Computed values

DFT (r2SCAN) gives CaMg2MnS4 (I4/mmm) a specific isochoric heat capacity cv at T = 298 K of 0.674 J g⁻¹ K⁻¹.

r²SCAN+U gives F6FeMn2 (P42/mnm) a specific isochoric heat capacity cv at T = 298 K of 0.702 J g⁻¹ K⁻¹.

DFT (r2SCAN) gives BiCa2O6V (Cmc21) a specific isochoric heat capacity cv at T = 298 K of 0.448 J g⁻¹ K⁻¹.

r²SCAN+rVV10 gives AsBiO3 (P21/c) a specific isochoric heat capacity cv at T = 298 K of 0.299 J g⁻¹ K⁻¹.

DFT (r2SCAN) predicts that SrAg2SiS4 (I222) has a specific isochoric heat capacity cv at T = 298 K of 0.391 J g⁻¹ K⁻¹.

DFT (r2SCAN) predicts that CaF6Pd (R-3) has a specific isochoric heat capacity cv at T = 298 K of 0.628 J g⁻¹ K⁻¹.

r²SCAN+rVV10 predicts that dicesium telluride (Pnma) has a specific isochoric heat capacity cv at T = 298 K of 0.189 J g⁻¹ K⁻¹.

DFT (r2SCAN) predicts that CuKS4Y2 (Cmcm) has a specific isochoric heat capacity cv at T = 298 K of 0.453 J g⁻¹ K⁻¹.

r²SCAN+rVV10 predicts that BaCa3Se4 (P4/mmm) has a specific isochoric heat capacity cv at T = 298 K of 0.335 J g⁻¹ K⁻¹.

DFT (r2SCAN) predicts that GaMg2N4Ta (Pmn21) has a specific isochoric heat capacity cv at T = 298 K of 0.400 J g⁻¹ K⁻¹.

DFT (r2SCAN) gives Li2PdF6 (P42/mnm) a specific isochoric heat capacity cv at T = 298 K of 0.768 J g⁻¹ K⁻¹.

r²SCAN+U predicts that ferric antimonate (Cmmm) has a specific isochoric heat capacity cv at T = 298 K of 0.454 J g⁻¹ K⁻¹.

r²SCAN+U+rVV10 gives Sr3Fe2O5Br2 (I4/mmm) a specific isochoric heat capacity cv at T = 298 K of 0.419 J g⁻¹ K⁻¹.

DFT (r2SCAN) predicts that Ga4MgO7 (C2/c) has a specific isochoric heat capacity cv at T = 298 K of 0.526 J g⁻¹ K⁻¹.

r²SCAN+rVV10 predicts that AgSe8Y5 (F-43m) has a specific isochoric heat capacity cv at T = 298 K of 0.283 J g⁻¹ K⁻¹.

DFT (r2SCAN) predicts that K4P2O6·4H2O (Cc) has a specific isochoric heat capacity cv at T = 298 K of 0.915 J g⁻¹ K⁻¹.